Simulation summary

compound & case & functional & remark & peak cross-section of the O K-edge absorption (1st of 4 peaks) [Mb] & peak cross-section of the O K-edge absorption (2nd of 4 peaks) [Mb] & peak cross-section of the O K-edge absorption (3rd of 4 peaks) [Mb] & peak cross-section of the O K-edge absorption (4th of 4 peaks) [Mb] \\
\hline
amorphous InGaZnO4 of low density (5.24 g/cm³) & O atom (neighbours Zn at 1.87 Å (which has 4 O), In at 2.00 Å (4 O), In at 2.16 Å (6 O)), defect-free, quenched sample 7, 1 eV broadening, energy scale calibrated to ZnO's measured peak & r²SCAN with a full core hole & not checked against measurements; a learned potential made the glass & 0.52 & 0.85 & 0.72 & 0.41 \\
a-GaZnO (Ga:Zn = 5:1) & O atom (neighbours Ga at 1.82 Å (which has 4 O), Ga at 1.88 Å (4 O), Zn at 1.99 Å (4 O)), quenched sample no. 3, free of defects, convolved with a 1 eV broadening function, energies calibrated on the observed peak of ZnO & LAK with a full core hole on r²SCAN geometries & not checked against measurements; a learned potential made the glass & 1.24 & 0.88 & 0.49 & 0.40 \\